- Be5Pd [F-43m]: r2SCAN N(E) within ~0.2 eV of E_F 0.139 states/eV per atom
- NbRe [Cmme, orthorhombic]: revPBE N(E) within ~0.2 eV of E_F 0.801 states/eV per atom, ⟨v_F⟩ 5.193 10⁵ m/s
- CaNi2 [Fd-3m, cubic], on the lattice of CaPd2: PBE N(E) within ~0.2 eV of E_F 1.086 states/eV per atom, spin polarisation near the Fermi level -22.90 %, maximum local spin moment 0.183 μB
- TiWAlC [P6_3mc, hexagonal]: PBEsol N(E) within ~0.2 eV of E_F 0.417 states/eV per atom, Voigt–Reuss–Hill shear modulus 134.3 GPa, aggregate Young's modulus Y (VRH) 325.2 GPa, c11 357.5 GPa, c12 90.27 GPa, c13 115.1 GPa
- Pd3Lu [Pm-3m, cubic]: LDA N(E) within ~0.2 eV of E_F 0.630 states/eV per atom, ⟨v_F⟩ 3.925 10⁵ m/s, Voigt–Reuss–Hill shear modulus 72.07 GPa, aggregate Young's modulus Y (VRH) 190.1 GPa, c11 237.6 GPa, c12 143.1 GPa
- Pt [Fm-3m]: PBE N(E) within ~0.2 eV of E_F 1.893 states/eV per atom, ⟨v_F⟩ 4.093 10⁵ m/s, directionally averaged bare plasma frequency 8.513 eV, orientationally averaged ρλ figure of merit 3.584 10⁻¹⁶ Ω m²; vs experimental value: plasma energy = 5.1 eV
- CaAu5 [F-43m, cubic]: PBE N(E) within ~0.2 eV of E_F 0.324 states/eV per atom
- Ti2HfCN2 [P3m1, trigonal]: WC N(E) within ~0.2 eV of E_F 0.351 states/eV per atom
- TaC (tantalum(IV) carbide) [P-6m2, hexagonal], on the lattice of TaN: PBEsol N(E) within ~0.2 eV of E_F 0.714 states/eV per atom, ⟨v_F⟩ 4.190 10⁵ m/s
- RuNiGe2 [P4/mmm, tetragonal]: PBEsol N(E) within ~0.2 eV of E_F 0.507 states/eV per atom, ⟨v_F⟩ 4.210 10⁵ m/s, Voigt–Reuss–Hill shear modulus 46.64 GPa, aggregate Young's modulus Y (VRH) 129.5 GPa, c11 282.6 GPa, c12 142.6 GPa
- RuCuNb2 [P4/mmm, tetragonal]: r2SCAN N(E) within ~0.2 eV of E_F 0.749 states/eV per atom, ⟨v_F⟩ 3.229 10⁵ m/s, Voigt–Reuss–Hill shear modulus 48.28 GPa, aggregate Young's modulus Y (VRH) 134.3 GPa, c11 264.1 GPa, c12 172.4 GPa
- L21 ScNi2Al: PBEsol N(E) within ~0.2 eV of E_F 0.576 states/eV per atom, ⟨v_F⟩ 4.950 10⁵ m/s, Voigt–Reuss–Hill shear modulus 63.51 GPa, aggregate Young's modulus Y (VRH) 166.1 GPa, c11 205.4 GPa, c12 113.5 GPa